DFT results

r2SCAN+U run on Ba2Fe6O11 [Pnnm] finished: average Bader volume of Ba = 25.0 Å³, average Bader volume of Fe = 8.9 Å³, average Bader volume of O = 14.9 Å³
r2SCAN run on Ga4Pt3NiLa2 [No. 115] finished: E_f = -0.96 eV atom⁻¹